Computed values

WNi6Al (P4/mmm) was studied in DFT-r2SCAN, where its interband ε2 at 3 eV equals 20 and its interband ε2 at 5 eV equals 7.0.
Within DFT-r2SCAN, Sc2SnS (R-3m) is found to have an interband ε2 at 0.5 eV of 39, an interband ε2 at 0.75 eV of 36, an interband ε2 at 1 eV of 32, an interband ε2 at 1.25 eV of 28, an interband ε2 at 1.5 eV of 28 and an interband ε2 at 2 eV of 17.
AgPdSe3 (C2/m, no. 12) was studied in DFT-r2SCAN, where its interband ε2 at 0.5 eV equals 24, its interband ε2 at 0.75 eV equals 23, its interband ε2 at 1 eV equals 21, its interband ε2 at 1.25 eV equals 24, its interband ε2 at 1.5 eV equals 26 and its interband ε2 at 2 eV equals 14.
CrMn2Ru (Fm-3m, no. 225) was studied in DFT-r2SCAN, where its interband ε2 at 0.5 eV equals 38, its interband ε2 at 0.75 eV equals 27, its interband ε2 at 1 eV equals 34, its interband ε2 at 1.25 eV equals 31, its interband ε2 at 1.5 eV equals 39 and its interband ε2 at 2 eV equals 17.